Simulation summary

## ScInF4 [P-1], substitutional Ga impurity at the Sc site (Ga_Sc), on 1 of 6 sublattice sites
r²SCAN results
ΔE$_{sub}$: 5.37 eV